Crystal & Space group & Method & Static k value \\
\hline
YInSTe & R3m, #160 & DFT-PBEsol & 24.7 \\